At the r2SCAN level, 4H-SiC (P63mc) with a substitutional V concentration of 1.3×10²¹/cm³ (2.78% of C lattice sites) (neutral dopants in a periodic supercell, hexagonal site with 4 Si neighbours, lattice fixed at the undoped host's r2SCAN values, site symmetry m, without spin-orbit coupling) (remark: not checked against measurements; another form is close in energy, and other methods may prefer it) shows a calculated energy centroid of the third-lowest spin-majority defect band in the gap relative to the valence-band edge of 1.47 eV, a calculated bottom of the third-lowest majority-spin impurity band in the gap (above the valence band edge) of 1.21 eV, a calculated top of the third-lowest majority-spin impurity band in the gap (above the valence band edge) of 1.61 eV, a degree of filling of the third-lowest majority-spin impurity band in the band gap of 100 %, a share on V of the third-lowest majority-spin impurity band in the gap of 69 % and a share on V's neighbors of the third-lowest majority-spin impurity band in the gap of 9 %.